Zr(NMe2)4 adsorbed on hydroxylated monoclinic HfO2(-111), with 2.3 terminal OH, 2.3 bridging OH and 2.3 H2O per nm² (molecular adsorption, coverage 0.76 nm⁻²) was studied in r2SCAN+rVV10 (remark: not checked against measurements; at best metastable, as a reacted form is lower in r2SCAN+rVV10), where its adsorption energy E_ads (negative = exothermic) equals -1.79 eV.

ethylenediamine adsorbed on α-cristobalite SiO2(101) with 4.9 single silanols per nm² (molecular adsorption, coverage 0.61 nm⁻²) was studied in rev-vdW-DF2//r2SCAN+rVV10 (remark: the same calculation in r2SCAN+rVV10 missed its lab check), where its adsorption energy E_ads (negative = exothermic) equals -1.11 eV.

Within optB88-vdW//rev-vdW-DF2, atomic F adsorbed on Al/Co-terminated CoAl(110) (remark: the same calculation in rev-vdW-DF2 missed its lab check) is found to have an E_ads (negative if bound) of -4.76 eV and a formation energy with HF(g) and H2(g) as reference states of -0.97 eV.

thiophene adsorbed on bare Mo(110) (molecular adsorption, coverage 0.89 nm⁻²) was studied in vdW-DF2 (remark: the same calculation in r2SCAN+rVV10 missed its lab check; at best metastable, as a reacted form is lower in r2SCAN+rVV10), where its adsorption energy E_ads (negative = exothermic) equals -1.23 eV.

Within r2SCAN+rVV10, 2,4-dimethyl-1,3-pentadiene adsorbed on bare Cu(111) (coverage 1.14 per nm², intact) (remark: this method missed its lab check) is found to have an adsorption energy E_ads (negative = exothermic) of -1.11 eV.

Within r2SCAN+rVV10//rev-vdW-DF2, SiH3CH3 on Ni/Si-terminated NiSi(111) (remark: the same calculation in rev-vdW-DF2 missed its lab check) is found to have an E_ads (negative if bound) of -0.42 eV and a formation energy (gas-phase references: CH4, SiH4, H2) of -0.16 eV.

atomic Cl adsorbed on fluorinated rutile TiO2(110), with 5.2 terminal F and 5.2 bridging F per nm² (areal density of adsorbates: 0.87 nm⁻²) was studied in RPBE-D3//r2SCAN+rVV10 (remark: not checked against measurements; a self-trapped state could be lower; the gap nearly closes, so it's sensitive to the cell and method; depends on the slab's thickness; the surface is metastable, as it has a lower form; a bond of the surface opens), where its adsorption energy E_ads (negative = exothermic) equals -0.80 eV and its adsorption energy relative to ½ Cl2 equals 0.50 eV.

Within r2SCAN+rVV10, acetylacetone (enol) adsorbed on fluorinated bixbyite In2O3(111), with 3.4 bridging F per nm² (coverage 0.56 per nm², intact) (remark: not checked against measurements; at best metastable, as a reacted form is lower in r2SCAN+rVV10; a bond of the surface opens) is found to have an adsorption energy E_ads (negative = exothermic) of -1.76 eV.

BH3(ads) on clean Co(0001) (molecular adsorption, coverage 1.19 nm⁻²) was studied in rev-vdW-DF2 (remark: the same calculation in r2SCAN+rVV10 missed its lab check; counts from the monomer, though the vapour can be largely dimers), where its adsorption energy E_ads (negative = exothermic) equals -2.32 eV.

Within rev-vdW-DF2, atomic Cl/TiN(100), clean surface (areal density of adsorbates: 0.86 nm⁻²) (remark: the same calculation in r2SCAN+rVV10 missed its lab check) is found to have an adsorption energy E_ads (negative = exothermic) of -3.97 eV and an adsorption energy relative to ½ Cl2 of -2.55 eV.

Within rev-vdW-DF2, Co(iPr-amd)2 adsorbed on Co/Si-terminated CoSi(100) (iPr-amd: N,N'-diisopropylacetamidinate) (remark: this method missed its lab check; close to its periodic image, so may depend on the cell's size) is found to have an E_ads (negative if bound) of -4.35 eV and a formation energy relative to Co(s), CH4(g), NH3(g) and H2(g) of 10.91 eV.

SiH2Cl2 adsorbed on the N(CH3)2-precovered, Si-terminated C54-TiSi2(111) surface (3.7 N(CH3)2/nm²) (lateral cell area: 1.36 nm²) was studied in rev-vdW-DF2 (remark: this method missed its lab check on clean surfaces; an adsorbed state may be short-lived; it may split as it lands), where its E_ads (negative if bound) equals -0.35 eV.

Within r2SCAN+rVV10//rev-vdW-DF2, adsorbed SiH3OH on Si-terminated Mo5Si3(110) (remark: the same calculation in rev-vdW-DF2 missed its lab check) is found to have an E_ads (negative if bound) of -1.52 eV and a formation energy (gas-phase references: H2O, SiH4, H2) of -2.20 eV.

ZrCp(NMe2)3 adsorbed on bare AlN(10-10) (molecular adsorption, coverage 0.59 nm⁻²) was studied in rev-vdW-DF2//r2SCAN+rVV10 (remark: not checked against measurements; partly dissociated, with a bond stretched by over 18%; at best metastable, as a reacted form is lower in r2SCAN+rVV10), where its adsorption energy E_ads (negative = exothermic) equals -3.93 eV.

adsorbed Al(C2H5)3 on Al-terminated Al3Ta(110) was studied in optB88-vdW//rev-vdW-DF2 (remark: the same calculation in rev-vdW-DF2 missed its lab check; some starts fell apart, so it may be short-lived), where its E_ads (negative if bound) equals -1.39 eV and its E_form (ref. Al(s), CH4(g), H2(g)) equals 2.81 eV.

Within r2SCAN+rVV10, TiF4 on Ir(111) bearing a (2×2) quarter layer of O at fcc sites (molecular adsorption, coverage 0.98 nm⁻²) (remark: not checked against measurements; partly dissociated, with a bond stretched by over 18%; a bond of the surface opens) is found to have an adsorption energy E_ads (negative = exothermic) of -0.85 eV.

SiBrI3 adsorbed on Si-terminated TiSi(210) (axes b < c < a) was studied in rev-vdW-DF2 (remark: this method missed its lab check; an adsorbate has partly split; some starts fell apart, so it may be short-lived), where its E_ads (negative if bound) equals -2.39 eV and its formation energy referenced to gas-phase HBr, SiH4, HI and H2 equals -5.13 eV.

Within r2SCAN+rVV10, SO2 on freestanding 1L-MoS2 (molecular adsorption, coverage 0.72 nm⁻²) (remark: not checked against measurements) is found to have an adsorption energy E_ads (negative = exothermic) of -0.24 eV.

AlH3 adsorbed on the Ni (111) facet was studied in r2SCAN+rVV10//rev-vdW-DF2 (remark: the same calculation in rev-vdW-DF2 missed its lab check), where its E_ads (negative if bound) equals -2.78 eV and its ΔE_f vs. Al(s) and H2(g) equals -1.24 eV.

AlMe3 adsorbed on GaN(0001), with three Cl for every four top Ga atoms (coverage 0.95 per nm², intact) was studied in ωB97M-V//r2SCAN+rVV10 (remark: not checked against measurements; the slab has an unscreened polarization field; counts from the monomer, though the vapour can be largely dimers; at best metastable, as a reacted form is lower in r2SCAN+rVV10; a bond of the surface opens), where its adsorption energy E_ads (negative = exothermic) equals -1.05 eV.

Within ωB97M-V//r2SCAN+rVV10, GeH4 adsorbed on the hydroxylated α-Al2O3 (0001) surface (15.3 bridging OH nm⁻²) (molecular adsorption, coverage 0.73 nm⁻²) (remark: not checked against measurements) is found to have an adsorption energy E_ads (negative = exothermic) of -0.32 eV.

N2H4 adsorbed on the clean MgO(100) surface (molecular adsorption, coverage 0.71 nm⁻²) was studied in r2SCAN+rVV10, where its adsorption energy E_ads (negative = exothermic) equals -0.93 eV.

Within r2SCAN+rVV10, C2H4 adsorbed on bare RuAl(110) (coverage 1.00 per nm², intact) (remark: this method missed its lab check) is found to have an adsorption energy E_ads (negative = exothermic) of -1.56 eV.

Within r2SCAN+rVV10//rev-vdW-DF2, adsorbed CH3I on Al-terminated Al3Ti(110) (remark: the same calculation in rev-vdW-DF2 missed its lab check) is found to have an E_ads (negative if bound) of -0.45 eV and a formation energy (gas-phase references: CH4, HI, H2) of 0.28 eV.

Within vdW-DF2, Si(nPr)(OMe)3 adsorbed on bare Ru(0001) (molecular adsorption, coverage 0.63 nm⁻²) (remark: the same calculation in r2SCAN+rVV10 missed its lab check) is found to have an adsorption energy E_ads (negative = exothermic) of -1.09 eV.

SiH2(NHtBu)2 adsorbed on Si(100)-(2×1), with one OH and one H on each dimer, and every OH on the same side of the row (coverage 0.42 per nm², intact) was studied in r2SCAN+rVV10 (remark: not checked against measurements), where its adsorption energy E_ads (negative = exothermic) equals -0.98 eV.

Within optB88-vdW//rev-vdW-DF2, Ru(acac)3 adsorbed on Ru/Si-terminated CsCl-type RuSi(110) (acac: acetylacetonate) (remark: the same calculation in rev-vdW-DF2 missed its lab check) is found to have an E_ads (negative if bound) of -1.32 eV and a formation energy relative to Ru(s), CH4(g), H2O(g) and H2(g) of 15.10 eV.

H2O on Cl- and NH-terminated β-Si3N4(0001) (6.0 and 6.0 per nm², respectively) (molecular adsorption, coverage 0.67 nm⁻²) was studied in RPA@PBEsol//r2SCAN+rVV10 (remark: not checked against measurements; at best metastable, as a reacted form is lower in r2SCAN+rVV10), where its adsorption energy E_ads (negative = exothermic) equals -0.11 eV.

adsorbed SiH3I on the Si-terminated (011) facet of IrSi (axes chosen so that b < a < c) was studied in optB88-vdW//rev-vdW-DF2 (remark: the same calculation in rev-vdW-DF2 missed its lab check; some starts fell apart, so it may be short-lived), where its E_ads (negative if bound) equals -0.59 eV and its formation energy (gas-phase references: SiH4, HI, H2) equals -1.26 eV.

Rh(acac)3 adsorbed on Al/Rh-terminated RhAl(110) (acac: acetylacetonate) was studied in RPBE//rev-vdW-DF2 (remark: the same calculation in rev-vdW-DF2 missed its lab check), where its E_ads (negative if bound) equals 1.57 eV and its formation energy relative to Rh(s), CH4(g), H2O(g) and H2(g) equals 21.23 eV.

Si2Cl6 adsorbed on 4H-SiC(0001), with one H on each top Si atom (coverage 1.02 per nm², intact) was studied in ωB97M-V//r2SCAN+rVV10 (remark: not checked against measurements), where its adsorption energy E_ads (negative = exothermic) equals -0.49 eV.

CH3NH2 on MnP-type RhSi(011), Si-terminated, in the b < a < c axis setting was studied in r2SCAN+rVV10//rev-vdW-DF2 (remark: the same calculation in rev-vdW-DF2 missed its lab check), where its E_ads (negative if bound) equals -1.62 eV and its formation energy (gas-phase references: CH4, NH3, H2) equals -0.47 eV.